We ran r2SCAN on one Cl atom replacing one O atom in amorphous In-Ga-Zn oxide (In:Ga:Zn atomic ratio 1:2:1) (on a fourfold-coordinated O site with Zn (1.93, 1.94, 2.01 Å) and Ga (2.02 Å) neighbors in the pristine host) (remark: a learned potential made the glass; not checked against measurements; one site in one model) and found that its ΔE_rxn of O vacancy filling (½Cl2 reference, charge 0 → +1, EF = EC, negative when favored) is -3.07 eV and its ΔE_rxn of O vacancy filling (½Cl2 reference, charge +2 → +1, EF = EC, negative when favored) is -2.38 eV. When one Mg atom on free-standing monolayer 1T-SnS2 with one S vacancy in the upper face is calculated with rev-vdW-DF2 on r²SCAN+rVV10 geometries (remark: the same calculation in r2SCAN+rVV10 missed its lab check), the ΔETS for atom permeation, referenced to the gas-phase atom is -1.46 eV and the ΔETS for passing through the sheet (ref. adatom on pristine sheet) is 0.68 eV. We ran r²SCAN+rVV10 on an isolated slab with 8 metal-atom layers built from bulk P21/c HfO2 in the (011) orientation (3 added O (peroxo) per side per 37 Å² cell) (remark: not checked against measurements) and found that its interlayer relaxation between cation layers 7 and 8 relative to the bulk (numbered from the surface with the higher vacuum level) is -2.9 %. When the reaction Ru(Me-amd)* + H* → Ru* + HMe-amd* on Ru(10-11) (HMe-amd: N,N'-dimethylacetamidine, Me-amd: N,N'-dimethylacetamidinate) is calculated with r²SCAN+rVV10//rev-vdW-DF2 (remark: this method puts whole depositions too far uphill), the surface reaction energy ΔE, each adsorbate in its own cell is 0.25 eV.